With r²SCAN, we obtain for neutral hydrogen at an interstitial site in NaBe4As3 (space group P4/mmm) (supercell of 64 atoms) a net spin moment of the cell of 1 μB.